When an In atom (bonded to 5 O; 3.89 Å from the defect) at an O vacancy holding two H (charge +2; as one H on metal and a hydroxyl; the missing O was bonded to 1 In, 1 Ga and 1 Zn; nearest metals Zn at 1.9 Å, In at 2.1 Å, Ga at 2.7 Å, Zn at 3.4 Å and Zn at 3.4 Å) in amorphous InGaZnO₄ with a low mass density of 5.53 g cm⁻³ is calculated with DFT-r2SCAN (remark: such values missed their lab check, which had only other elements; a learned potential made the glass; the sign means little, as η is near 1), the quadrupole coupling C_Q of ¹¹⁵In is 244 MHz and the field-gradient asymmetry η is 0.98.